[r2SCAN meta-GGA] KTlH₂F₄ (I422): Vzz(H) = 0.79 ×10²¹ V/m², η of the EFG at H = 0.03, size of the H NMR quadrupolar coupling CQ = 0.055 MHz, H NQR frequency ν_NQR (highest line) = 0.041 MHz, Vzz(F) = 9.56 ×10²¹ V/m², η of the EFG at F = 0.11
[r2SCAN meta-GGA] IrPd₂Te₄ (C2/m) (remark: elastically unstable): 44 component of the elastic stiffness tensor in Voigt notation = 1.8 GPa, 55 component of the elastic stiffness tensor in Voigt notation = 26.0 GPa, 66 component of the elastic stiffness tensor in Voigt notation = 20.6 GPa, 15 component of the elastic stiffness tensor in Voigt notation = -14.7 GPa, 25 component of the elastic stiffness tensor in Voigt notation = 1.7 GPa, 35 component of the elastic stiffness tensor in Voigt notation = 3.0 GPa